{"formula": "a free-standing (-111) film of 6 cation layers cut from monoclinic (P21/c) HfO2", "case": "bare, doped with 1 Al for Hf and 1 interstitial H per 44 Å² cell, dopants in the second cation layer", "xc": "PBEsol on r2SCAN+rVV10 geometries", "remark": "the same calculation in r2SCAN+rVV10 missed its lab check", "Al segregation energy ΔE_seg (mid-film reference, negative when energetically preferred) [eV per Al]": -0.230}